Simulation summary

When an extra H atom at the dangling bond of a C atom bound to three Si atoms near the interface of SiO2 on the (0001) and (000-1) faces of 4H-SiC (1.0 Å into the 4H-SiC from interface 2, the C face, (000-1), of 4H-SiC against SiO2) is calculated with HSE06 (remark: one site in one model; a lower structure may be missing; this method missed its lab check), the binding energy (positive if bound) relative to interstitial H 7.0 Å into the 4H-SiC (Fermi level at the VBM of 4H-SiC) is 2.78 eV, the binding energy (positive if bound) relative to interstitial H 7.0 Å into the 4H-SiC (Fermi level at mid-gap of 4H-SiC) is 4.34 eV and the binding energy (positive if bound) relative to interstitial H 7.0 Å into the 4H-SiC (Fermi level at the CBM of 4H-SiC) is 1.86 eV.